Calculated properties

Crystal & Case & Functional & Remark & O K-edge XANES peak height (absolute cross section, peak 1 of 3) [Mb] & O K-edge XAS peak cross-section (peak 2 of 3) [Mb] & O K-edge XAS peak height (absolute cross section, 3rd of 3 peaks) [Mb] \\
\hline
amorphous InGaZnO4 & O atom (neighbours Ga at 1.82 Å (which has 4 O), Zn at 1.93 Å (4 O), In at 2.11 Å (5 O)), defect-free, quenched sample 4, 1 eV broadening, energy scale calibrated to ZnO's measured peak & r2SCAN with a full core hole & not checked against measurements; a learned potential made the glass & 1.05 & 0.40 & 0.44 \\